Calculated properties

1. oxygen vacancy near the a-Y2O3/a-SiO2 interface, 4.3 Å into the amorphous Y2O3 from interface 1, at a site bonded to 3 Y: HISS (remark: one site in one model; the glass itself may hold the carrier; the same calculation in HSE06 missed its lab check) +1/0 CTL referenced to the VBM of amorphous Y2O3 4.90 eV